According to GGA-PBEsol, B4As3P (P6_3mc, No. 186) has a formation energy from the elements of -0.11 eV per atom.